Calculated properties

1. B-for-Si substitution at the B20 CoSi(001)//O-terminated α-quartz SiO2(0001) coincidence interface, most stable solute position, Γ = 1/1.54 atoms/nm², 8:7 interface supercell, twisted by 0°, SiO2 lattice strained 2.9% and 1.8%: r2SCAN (remark: an idealized interface, with no sites tried inside the SiO2; the partner has distorted; the host has moments that may be an artifact; the interface was relaxed in a higher electronic state) shortest B-Co distance from the solute 2.07 Å, shortest B-Si distance from the solute 2.23 Å, Bader charge of the B solute -0.40 e, Hirshfeld magnetic moment of the B solute 0.04 μB, Voronoi volume of the B solute 8.5 Å³